DFT results

With B2GP-PLYP-D3(BJ)//ωB97X-D3(BJ), we obtain for gaseous Ir(CO)(CNMe) (name: carbonyl(methyl isocyanide)iridium) (remark: not checked against measurements) a first vertical ionization energy of 7.57 eV, an EA_adiab of 1.79 eV and a vertical detachment energy (VDE) of the anion of 2.77 eV. Calculations on a freestanding 0.57-nm-diameter nanowire oriented along the [111] direction of Ir in No. 225 (periodic cell containing 12 atoms) with r2SCAN meta-GGA (remark: this method missed its lab check on elements' work functions; magnetic here, unlike the bulk, perhaps spuriously) yield a WF of 5.00 eV. Calculations on carbon at the oxygen position next to silicon at the gallium position in β-Ga2O3 (charge -1, on the O site with 4 Ga at 1.87 to 2.07 Å and the Ga site with 4 O at 1.84 to 1.87 Å, atom: Si with 3 O at 1.69 to 1.70 Å and 1 C at 1.76 Å, part of the defect) with PBEsol ΔSCF on r²SCAN geometries (remark: such values missed their lab check; the frozen core may make Si's shifts 10 to 20% too large) yield a ΔEB(Si 2p) relative to Si_Ga (q = +1) of -1.70 eV. Calculations on a single Mo adatom on 1 ML pseudomorphic Rh/Cu(111) with DFT (PBEsol) (remark: the added element's arrangement is assumed) yield a nearest-neighbor Rh distance at the saddle point of the minimum-barrier hop of 2.28 Å, an adatom z coordinate at the saddle point of the easiest hop, with the clean surface's topmost atom at z = 0 of 1.87 Å, a net atomic charge from Bader analysis at the saddle of the easiest hop of 0.73 e and an abs(ms) of the adatom from Hirshfeld partitioning, saddle point of the lowest-barrier hop of 0.00 μB.